Calculated properties

According to LAK on r2SCAN geometries, an O atom (bonded to 2 In, 1 Ga and 1 Zn; 3.23 Å from the defect) at an O vacancy (charge +2; the missing O was bonded to 3 In; nearest metals In at 2.3 Å, In at 2.6 Å, In at 2.7 Å, Ga at 2.8 Å and Ga at 3.1 Å) in InGaZnO4 (amorphous, quench rate = 3 K/ps) (remark: such values missed their lab check; a learned potential made the glass) has a quadrupole coupling C_Q of ¹⁷O of 2.65 MHz.